formula & symmetry & case & functional & remark & ΔE$_{sub}$ [eV] \\
\hline
LuScSi$_{2}$O$_{7}$ & C2, monoclinic & nitrogen-on-oxygen substitution (site 3 of 4), 1 out of 21 & SevenNet-l3i5+D3(BJ) (machine-learned potential) & - & 5.18 \\
ScAl$_{5}$N$_{6}$ & R3, rhombohedral & lead-on-scandium substitution, 1 out of 4 & PET-OMat-S (machine-learned potential) & - & 5.83 \\
YCo2Ge2 & I4/mmm & Pd substituting for Co, 1 in 10 & PET-OMat-S (machine-learned potential) & - & -0.21 \\
CsHg$_{2}$ & Fd$\bar{3}$m, cubic & rubidium-on-cesium substitution, 1 out of 8 & PET-OMAD-S (machine-learned potential) & - & -0.01 \\
cubic lutetium dihydride & - & yttrium-on-lutetium substitution, 1 out of 8 & r²SCAN+SOC & - & -0.08 \\
In$_{3}$GaP$_{2}$As$_{2}$ & P$\bar{4}$m2, tetragonal & germanium-on-gallium substitution, 1 out of 4 & PBE+D3 & doubtful: it includes the strain energy of another functional's geometry & 1.02 \\
GeFe$_{2}$O$_{4}$ & I4$_{1}$/amd, tetragonal & aluminum-on-germanium substitution, 1 out of 4 & DFT-LDA & - & -3.62 \\
InGaS$_{2}$ & R3m, rhombohedral & cadmium-on-indium substitution, 1 out of 7 & PET-MAD-S 1.6 (machine-learned potential) & doubtful: it includes the strain energy of another functional's geometry & 0.75 \\
silica (SiO$_{2}$) & P1, triclinic & boron-on-silicon substitution (site 1 of 4), 1 out of 8 & MACE-MPA-0 (machine-learned potential) & - & 3.55 \\
zinc-blende CuCl & F-43m & S substituting for Cl, 1 in 16 & r2SCAN meta-GGA & - & 0.20 \\
ZrSSe & P$\bar{6}$m2, hexagonal & antimony-on-selenium substitution, 1 out of 8 & PBE+D3(BJ) & - & 1.90 \\
cubic SrTiO3 & Pm-3m & N substituting for O, 1 in 24 & SevenNet-l3i5 (machine-learned potential) & - & 4.86 \\
Al$_{2}$GaP$_{3}$ & P3m1, trigonal & lead-on-aluminum substitution (site 2 of 2), 1 out of 8 & GGA-PBE & - & 2.62 \\
CdZnTe$_{2}$ & P3m1, trigonal & mercury-on-cadmium substitution (site 3 of 3), 1 out of 12 & r²SCAN+D3(BJ)-ATM & doubtful: it includes the strain energy of another functional's geometry & 0.74 \\
silver (Ag) & Fm$\bar{3}$m, cubic & zinc on a lattice site, 1 out of 27 & r2SCAN meta-GGA & doubtful & 0.06 \\
nickel (Ni) & Fm$\bar{3}$m, cubic & copper on a lattice site, 1 out of 27 & r2SCAN meta-GGA & doubtful: it includes the strain energy of another functional's geometry & 0.26 \\
MgAg$_{3}$ & I4/mmm, tetragonal & lithium-on-magnesium substitution, 1 out of 8 & DFT-LDA & doubtful: it includes the strain energy of another functional's geometry & 0.23 \\
zinc-blende indium arsenide & - & tellurium-on-arsenic substitution, 1 out of 16 & GGA-PBE & - & 0.32 \\
WMoS2Se2 & P-6m2 & Bi substituting for Mo, 1 in 4 & PBE+D3(BJ) & - & 5.26 \\
Li$_{11}$Mg & P$\bar{6}$m2, hexagonal & copper-on-lithium substitution (site 4 of 6), 1 out of 44 & GGA-PBEsol & - & 0.44 \\
InAl$_{2}$N$_{3}$ & P3m1, trigonal & silicon-on-aluminum substitution (site 2 of 4), 1 out of 12 & r2SCAN meta-GGA & - & 1.92 \\
YSc3B8 & P6/mmm & N substituting for B (site 1 of 2), 1 in 16 & r2SCAN meta-GGA & - & 0.72 \\
magnesium tantalate (MgTa$_{2}$O$_{6}$) & Pmn2$_{1}$, orthorhombic & nitrogen-on-oxygen substitution (site 4 of 4), 1 out of 24 & WC & doubtful: it includes the strain energy of another functional's geometry & 4.92 \\
Ga$_{5}$AlAs$_{6}$ & P3m1, trigonal & indium-on-gallium substitution (site 2 of 5), 1 out of 15 & GGA-PBEsol & - & 0.31 \\
rock-salt tin selenide & - & silver-on-tin substitution, 1 out of 16 & SevenNet-0 (machine-learned potential) & - & 0.46 \\
Ta$_{2}$NbC$_{3}$ & P$\bar{3}$m1, trigonal & nitrogen-on-carbon substitution (next to 3 Nb and 3 Ta), 1 out of 12 & GGA-PBEsol & - & -1.16 \\
SrCaO2 & R-3m & N substituting for O, 1 in 14 & r2SCAN meta-GGA & - & 5.60 \\
LiCaP & P31m, trigonal & indium-on-lithium substitution, 1 out of 9 & r2SCAN meta-GGA & - & 2.38 \\
GaAlNP & Pmm2 & Zn substituting for Ga, 1 in 8 & DFT-LDA & - & 0.56 \\
TiCoNiSi$_{6}$ & P3m1, trigonal & copper-on-cobalt substitution, 1 out of 4 & GGA-PBE & - & 2.06 \\
PdCd$_{3}$ & Pm$\bar{3}$m, cubic & iron-on-palladium substitution, 1 out of 8 & RPBE & doubtful: it includes the strain energy of another functional's geometry & 2.06 \\
Sr$_{2}$H$_{3}$I & P$\bar{3}$m1, trigonal & selenium-on-iodine substitution, 1 out of 4 & RPBE & doubtful: it includes the strain energy of another functional's geometry & 1.00 \\